Relaxed structures from a DFT study of interstitial Li at the In core of the 30° Shockley partial in InP (F-43m)

They can include metastable forms and reference structures, such as a clean host or a free molecule. Learned potentials proposed many of the starting structures, and made any amorphous part.

The defect in the dipole's cell (In288LiP288, charge +2, net moment 1 μB), relaxed in r2SCAN:
577
Lattice="22.3452 -20.4671 0.9988 21.172 20.4671 -0.9253 0 0 16.707" pbc="T T T"
P 13.004 9.789 -0.403
P 27.51 9.78 -0.253
In 15.432 10.628 -0.276
In 29.902 10.649 -0.338
P 15.466 13.195 -0.255
P 17.892 6.39 -0.225
P 25.137 6.375 -0.19
In 20.31 7.227 -0.189
In 27.535 7.229 -0.25
P 20.283 9.782 -0.206
In 22.695 10.628 -0.201
P 22.699 13.184 -0.164
In 17.896 14.027 -0.172
In 25.105 14.035 -0.198
In 25.203 3.823 -0.128
P 17.973 16.587 -0.078
P 25.131 16.59 -0.116
In 20.398 17.462 -0.059
In 15.858 0.444 0.038
In 22.936 0.414 0.033
P 13.521 -0.478 0.142
In 20.7 -2.982 0.175
In 27.995 -2.99 0.244
In 13.548 -3.032 0.295
P 30.526 -7.231 0.397
P 32.964 -3.743 0.378
In 11.175 -6.563 0.485
In 32.945 -6.336 0.488
P 11.226 -4.049 0.496
P 8.736 -7.281 0.622
In 6.348 -3.006 0.739
In 35.398 -2.933 0.818
P 6.395 -0.444 0.874
In 4.063 0.469 0.994
P 42.979 -0.446 1.103
P 35.602 -0.348 1.185
In 40.602 0.431 1.187
P 4.407 3.003 1.245
In 6.861 3.832 1.306
P 6.921 6.389 1.423
P 9.976 -0.637 1.633
In 35.987 3.956 1.553
P 35.977 6.478 1.554
In 9.36 7.202 1.62
P 11.891 2.922 1.72
P 33.554 3.134 1.689
In 31.126 7.31 1.719
P 31.128 9.845 1.737
In 11.794 10.664 1.667
In 14.301 3.826 1.847
P 14.242 6.384 1.766
P 28.753 6.397 1.836
P 16.651 9.789 1.823
In 26.306 10.63 1.843
In 28.788 3.846 1.901
P 21.521 6.377 1.908
In 16.666 7.229 1.854
In 23.928 7.226 1.899
P 23.902 9.78 1.885
In 19.074 10.626 1.882
P 19.095 13.185 1.919
P 26.305 13.184 1.877
In 21.51 14.04 1.935
P 19.179 2.977 1.958
P 26.41 2.968 1.968
In 21.589 3.823 1.975
P 21.57 16.598 2.026
In 23.982 17.466 2
P 31.283 -0.464 2.07
P 24.174 -0.444 2.119
In 12.244 0.412 2.145
In 19.344 0.428 2.139
In 26.566 0.416 2.086
In 21.948 -16.613 2.245
P 16.945 -0.425 2.188
P 19.531 -17.479 2.293
P 22.007 -14.058 2.335
In 24.427 -13.208 2.341
In 21.996 -6.39 2.343
P 21.928 -3.836 2.268
In 17.101 -2.977 2.302
In 24.339 -2.995 2.278
In 33.51 0.656 2.318
In 17.223 -13.17 2.397
P 17.205 -10.625 2.426
P 24.445 -10.65 2.374
In 19.617 -9.784 2.376
In 26.867 -9.809 2.42
P 19.584 -7.232 2.36
P 26.855 -7.248 2.391
In 14.752 -6.398 2.449
P 14.708 -3.844 2.41
P 29.232 -3.841 2.368
In 31.656 -2.997 2.426
In 29.277 -6.406 2.466
In 9.963 -3.101 2.479
P 31.726 -10.687 2.565
In 12.373 -9.808 2.568
P 12.356 -7.263 2.61
P 34.161 -7.221 2.603
In 7.531 -6.434 2.719
In 36.592 -6.396 2.814
P 7.56 -3.884 2.777
In 7.826 0.43 2.804
P 36.647 -3.821 2.891
In 39.104 -3.017 3.004
P 2.981 -0.442 3.102
P 39.344 -0.459 3.222
In 0.599 0.436 3.164
In 36.978 0.424 3.278
P 8.135 2.929 3.379
P 37.122 2.983 3.58
In 10.593 3.724 3.748
P 10.584 6.309 3.731
In 34.776 7.288 3.671
In 32.33 3.998 3.816
P 32.349 6.513 3.794
In 13 7.211 3.837
P 13.004 9.787 3.775
In 29.919 10.666 3.839
In 27.542 7.246 3.929
P 27.521 9.797 3.923
In 15.427 10.64 3.898
P 15.45 13.21 3.916
P 15.524 2.972 3.973
P 30.009 2.975 3.974
In 17.95 3.819 4.031
P 17.885 6.376 3.954
P 25.145 6.381 3.986
In 20.304 7.221 3.991
P 20.286 9.779 3.971
In 22.699 10.632 3.978
P 22.716 13.191 4.013
In 17.881 14.038 4.003
In 25.125 14.05 3.98
P 22.808 2.969 4.072
In 25.202 3.827 4.051
P 17.943 16.6 4.099
P 25.193 16.612 4.06
In 20.368 17.461 4.119
P 27.715 -0.462 4.218
P 20.58 -0.437 4.213
In 15.659 0.427 4.24
In 22.97 0.419 4.198
In 30.074 0.411 4.153
P 23.131 -17.474 4.333
In 25.555 -16.611 4.34
In 18.353 -16.606 4.398
P 25.628 -14.055 4.435
In 20.809 -13.198 4.43
P 23.206 -7.242 4.439
P 18.317 -3.838 4.383
P 25.56 -3.849 4.387
In 20.718 -2.988 4.351
In 27.976 -3.009 4.433
P 13.22 -0.434 4.371
P 18.395 -14.051 4.473
In 28.054 -13.212 4.503
P 20.814 -10.643 4.464
P 28.088 -10.65 4.52
In 16.004 -9.789 4.527
In 23.231 -9.798 4.459
P 15.975 -7.242 4.52
In 18.378 -6.39 4.451
In 25.625 -6.407 4.468
In 13.475 -2.983 4.477
P 13.601 -10.645 4.623
In 30.516 -9.808 4.634
P 30.526 -7.231 4.575
P 32.98 -3.756 4.565
In 11.113 -6.354 4.673
In 32.948 -6.349 4.669
P 11.058 -3.765 4.69
P 8.732 -7.253 4.8
In 6.436 -3 4.908
In 35.438 -3.001 4.997
P 6.74 -0.441 4.998
In 4.298 0.427 5.137
P 42.871 -0.444 5.281
P 35.79 -0.46 5.39
In 40.488 0.433 5.355
In 33.546 0.663 5.4
P 4.445 2.981 5.411
In 6.885 3.816 5.464
P 6.932 6.378 5.586
In 35.971 3.921 5.68
P 35.978 6.457 5.742
In 9.364 7.201 5.789
In 11.794 10.662 5.844
P 11.84 2.887 5.928
P 33.562 3.137 5.861
P 14.228 6.361 5.948
In 31.132 7.301 5.908
P 31.129 9.838 5.914
In 14.272 3.796 6.036
P 28.753 6.398 6.009
In 16.654 7.219 6.027
P 16.645 9.783 5.993
In 26.306 10.623 6.022
P 19.187 2.976 6.132
P 26.41 2.969 6.142
In 28.791 3.847 6.055
P 21.524 6.375 6.084
In 23.932 7.222 6.075
P 23.901 9.776 6.063
In 19.069 10.625 6.054
P 19.093 13.186 6.085
P 26.299 13.175 6.06
In 21.509 14.042 6.103
P 31.414 -0.417 6.216
In 21.596 3.821 6.153
P 21.574 16.601 6.186
In 23.985 17.477 6.155
P 16.967 -0.435 6.285
P 24.141 -0.449 6.313
In 19.36 0.427 6.274
In 26.522 0.417 6.294
In 21.934 -16.611 6.429
P 19.519 -17.479 6.475
P 22.002 -14.056 6.513
In 24.419 -13.198 6.521
P 19.58 -7.234 6.545
In 21.992 -6.393 6.525
P 14.709 -3.854 6.536
P 21.922 -3.839 6.454
P 29.249 -3.826 6.545
In 17.1 -2.986 6.458
In 24.332 -2.999 6.461
In 17.215 -13.175 6.576
P 17.203 -10.628 6.612
P 24.445 -10.642 6.551
In 19.614 -9.786 6.558
In 26.868 -9.803 6.601
P 26.861 -7.241 6.568
In 14.758 -6.406 6.607
In 29.284 -6.395 6.646
In 31.673 -2.961 6.598
In 12.104 0.404 6.567
P 31.727 -10.69 6.74
In 12.373 -9.815 6.705
P 12.359 -7.272 6.7
P 34.16 -7.226 6.785
In 7.527 -6.451 6.91
In 9.927 -3.101 6.919
In 36.591 -6.404 7.007
P 7.529 -3.905 7
P 36.64 -3.835 7.107
In 39.087 -3.002 7.192
P 3 -0.428 7.186
In 7.684 0.447 7.231
In 0.606 0.436 7.269
P 39.279 -0.442 7.431
In 36.899 0.467 7.561
P 8.09 2.966 7.581
P 9.934 -0.629 7.744
P 37.096 3.013 7.756
In 34.762 7.297 7.845
In 10.561 3.744 7.944
P 10.574 6.322 7.91
In 32.34 3.92 7.983
P 32.355 6.462 7.968
In 12.995 7.214 8.014
P 13.005 9.788 7.952
In 29.908 10.638 8.019
P 15.554 2.977 8.146
P 29.989 3.001 8.144
P 17.892 6.391 8.128
In 27.542 7.224 8.111
P 20.283 9.782 8.145
P 27.513 9.776 8.103
In 15.432 10.631 8.075
P 15.463 13.198 8.095
In 17.965 3.838 8.202
In 25.21 3.82 8.232
P 25.141 6.373 8.166
In 20.31 7.226 8.165
In 22.695 10.628 8.153
P 22.699 13.184 8.188
In 17.89 14.038 8.174
In 25.104 14.035 8.156
P 25.131 16.59 8.236
In 30.144 0.459 8.266
P 22.81 2.966 8.253
P 17.964 16.6 8.261
In 20.39 17.468 8.289
P 20.532 -0.432 8.4
P 27.77 -0.444 8.363
In 15.859 0.444 8.392
In 22.933 0.414 8.39
P 23.14 -17.477 8.499
In 25.565 -16.615 8.499
In 20.699 -2.984 8.529
P 13.522 -0.479 8.497
In 18.336 -16.608 8.576
P 25.631 -14.058 8.6
In 20.805 -13.2 8.609
P 20.818 -10.644 8.641
In 23.233 -9.798 8.638
P 23.212 -7.241 8.616
In 18.363 -6.385 8.631
In 25.629 -6.401 8.644
P 18.293 -3.83 8.563
P 25.57 -3.843 8.561
In 13.548 -3.033 8.649
In 27.985 -2.992 8.605
P 18.394 -14.054 8.651
In 28.061 -13.225 8.67
P 28.089 -10.66 8.695
In 15.987 -9.785 8.706
P 15.954 -7.233 8.701
P 32.972 -3.755 8.741
P 13.575 -10.621 8.801
In 30.515 -9.812 8.81
P 30.525 -7.236 8.753
In 11.176 -6.565 8.84
In 32.944 -6.343 8.846
P 11.227 -4.051 8.85
P 8.739 -7.289 8.977
In 6.348 -3.006 9.092
In 35.413 -2.945 9.191
P 6.394 -0.444 9.225
In 4.062 0.469 9.342
P 42.945 -0.439 9.44
In 40.553 0.427 9.497
P 35.615 -0.401 9.599
P 4.407 3.003 9.599
In 6.86 3.832 9.661
P 6.92 6.388 9.777
In 35.932 3.905 9.867
P 35.973 6.447 9.911
P 9.975 -0.638 9.987
In 9.359 7.201 9.974
In 11.793 10.664 10.023
P 11.891 2.922 10.074
P 33.528 3.13 10.059
P 14.242 6.384 10.12
In 31.144 7.283 10.072
P 31.134 9.826 10.092
In 14.301 3.826 10.201
P 28.763 6.386 10.192
In 16.666 7.23 10.206
P 16.65 9.79 10.175
P 23.902 9.779 10.239
In 19.072 10.628 10.232
In 26.308 10.628 10.197
P 26.304 13.183 10.23
P 19.181 2.977 10.312
P 26.426 2.966 10.324
In 21.592 3.822 10.33
In 28.815 3.832 10.262
P 21.522 6.376 10.261
In 23.931 7.224 10.253
P 19.093 13.188 10.264
In 21.507 14.042 10.285
In 23.98 17.468 10.35
P 31.263 -0.46 10.365
In 26.565 0.413 10.447
P 21.568 16.601 10.372
P 16.947 -0.425 10.543
P 24.171 -0.445 10.476
In 12.244 0.411 10.499
In 19.347 0.428 10.496
P 19.527 -17.483 10.643
In 21.94 -16.617 10.598
P 21.925 -3.837 10.622
In 24.336 -2.996 10.633
In 33.508 0.656 10.627
P 22.005 -14.061 10.687
In 17.207 -13.18 10.749
In 24.424 -13.21 10.695
P 24.443 -10.652 10.727
In 19.613 -9.788 10.73
P 26.853 -7.251 10.744
P 19.582 -7.235 10.714
In 21.994 -6.392 10.697
P 29.228 -3.845 10.722
In 17.101 -2.978 10.656
P 17.203 -10.632 10.78
In 26.865 -9.811 10.774
In 14.752 -6.399 10.803
In 29.274 -6.407 10.821
P 14.708 -3.845 10.764
In 9.962 -3.102 10.832
In 31.644 -2.97 10.763
P 31.725 -10.688 10.92
In 12.374 -9.812 10.922
P 12.357 -7.266 10.965
P 34.162 -7.223 10.96
In 7.532 -6.436 11.071
P 7.559 -3.886 11.13
In 36.596 -6.408 11.175
In 7.825 0.43 11.156
P 36.659 -3.842 11.258
In 39.109 -3.018 11.356
P 2.975 -0.44 11.447
In 0.591 0.436 11.496
P 39.367 -0.465 11.573
In 36.986 0.377 11.669
P 8.135 2.929 11.732
P 37.104 2.958 11.91
In 34.776 7.281 12.013
In 10.592 3.724 12.101
P 10.583 6.308 12.085
P 13.004 9.786 12.13
In 32.361 3.977 12.173
P 32.354 6.501 12.167
In 12.999 7.21 12.191
In 29.921 10.662 12.186
P 15.524 2.972 12.326
P 30.032 2.96 12.34
P 17.885 6.377 12.307
P 25.149 6.378 12.339
In 20.303 7.223 12.343
In 27.547 7.241 12.278
P 20.284 9.781 12.322
P 27.523 9.794 12.276
In 15.429 10.634 12.255
In 22.697 10.633 12.329
P 15.454 13.201 12.277
In 25.123 14.052 12.331
P 22.813 2.969 12.426
In 17.95 3.82 12.384
In 25.21 3.824 12.402
P 22.714 13.193 12.364
In 17.885 14.027 12.355
P 17.953 16.587 12.445
P 25.19 16.613 12.411
In 30.112 0.383 12.495
In 20.375 17.457 12.471
P 27.732 -0.459 12.57
P 20.586 -0.436 12.57
In 15.659 0.427 12.593
In 22.979 0.419 12.559
P 23.126 -17.474 12.685
In 18.327 -16.617 12.738
In 25.552 -16.612 12.693
P 25.559 -3.85 12.739
P 18.318 -3.838 12.737
In 20.718 -2.987 12.706
P 13.22 -0.434 12.725
P 18.392 -14.06 12.822
P 25.627 -14.056 12.788
In 20.804 -13.203 12.78
P 20.813 -10.646 12.816
In 23.229 -9.8 12.812
P 23.205 -7.243 12.793
In 18.378 -6.39 12.805
In 25.624 -6.407 12.821
In 13.475 -2.984 12.83
In 27.974 -3.005 12.783
In 28.054 -13.211 12.857
P 28.089 -10.648 12.874
In 16.004 -9.791 12.879
P 15.975 -7.244 12.874
P 30.531 -7.226 12.927
P 32.988 -3.732 12.907
P 13.603 -10.651 12.977
In 30.517 -9.803 12.987
In 11.112 -6.354 13.025
In 32.949 -6.325 13.018
P 11.057 -3.766 13.043
P 8.732 -7.256 13.151
In 6.434 -2.999 13.26
P 6.736 -0.44 13.35
In 35.458 -2.986 13.356
In 33.577 0.63 13.438
In 4.293 0.428 13.486
P 42.902 -0.449 13.631
In 40.528 0.43 13.683
P 35.839 -0.466 13.81
P 4.444 2.982 13.763
In 6.884 3.816 13.817
P 6.932 6.378 13.939
In 35.974 3.922 13.999
P 35.984 6.455 14.091
In 9.364 7.203 14.142
In 11.793 10.668 14.196
P 11.84 2.887 14.281
P 33.579 3.085 14.266
P 14.228 6.36 14.301
In 31.126 7.311 14.253
P 16.647 9.779 14.35
P 31.128 9.847 14.269
In 14.272 3.795 14.389
In 28.795 3.841 14.394
P 21.523 6.376 14.435
P 28.753 6.394 14.364
In 16.654 7.217 14.382
In 23.931 7.223 14.425
P 23.9 9.777 14.414
In 19.07 10.622 14.408
In 26.305 10.624 14.371
P 19.095 13.182 14.44
P 26.298 13.176 14.412
P 19.187 2.977 14.485
P 26.414 2.966 14.498
In 21.596 3.823 14.503
In 21.51 14.04 14.458
P 21.576 16.6 14.542
In 23.987 17.477 14.509
P 16.967 -0.435 14.639
P 31.486 -0.384 14.571
In 19.36 0.427 14.628
P 24.162 -0.445 14.673
In 26.552 0.414 14.651
P 19.507 -17.482 14.82
In 21.927 -16.612 14.779
P 21.925 -3.837 14.809
In 17.101 -2.985 14.811
In 24.336 -2.997 14.814
P 22 -14.057 14.864
In 17.219 -13.176 14.921
In 24.418 -13.199 14.873
P 24.445 -10.642 14.903
In 19.616 -9.786 14.91
P 19.582 -7.233 14.899
P 26.864 -7.238 14.92
In 21.994 -6.392 14.878
P 14.709 -3.853 14.89
P 29.256 -3.821 14.892
In 31.672 -2.922 14.931
In 12.103 0.404 14.919
P 17.205 -10.629 14.965
In 26.868 -9.801 14.954
In 14.758 -6.405 14.959
In 29.287 -6.388 14.995
P 31.727 -10.687 15.093
In 12.374 -9.813 15.054
P 12.359 -7.27 15.052
P 34.16 -7.218 15.134
In 7.525 -6.449 15.26
In 9.926 -3.1 15.272
In 36.594 -6.41 15.365
P 7.527 -3.904 15.351
P 36.65 -3.84 15.466
In 39.107 -3.044 15.546
P 3.007 -0.428 15.542
In 0.616 0.437 15.627
In 7.681 0.447 15.583
P 39.423 -0.491 15.803
In 37.091 0.392 15.866
P 8.09 2.965 15.934
P 9.931 -0.628 16.096
P 37.084 2.982 16.108
In 34.77 7.307 16.183
Li 34.599 1.864 16.347
In 10.56 3.744 16.297
In 32.293 3.978 16.317
P 10.574 6.323 16.263
P 32.354 6.499 16.328
In 12.995 7.214 16.367
P 15.553 2.977 16.499
P 29.98 3.003 16.507
In 30.201 0.462 16.605
P 22.805 2.966 16.604
In 17.964 3.838 16.555
P 27.815 -0.436 16.731
P 20.534 -0.431 16.753
P 23.138 -17.475 16.85
In 18.346 -16.611 16.93
In 25.565 -16.614 16.851
P 18.294 -3.829 16.916
P 25.578 -3.838 16.915
P 18.39 -14.058 17.003
P 25.632 -14.057 16.953
In 20.807 -13.203 16.961
In 28.062 -13.224 17.023
P 28.09 -10.657 17.048
P 20.818 -10.646 16.994
In 23.234 -9.797 16.991
P 23.215 -7.24 16.969
In 18.365 -6.384 16.983
In 25.633 -6.398 16.996
In 15.99 -9.782 17.056
P 15.956 -7.23 17.054
P 13.576 -10.615 17.152
In 30.516 -9.809 17.162
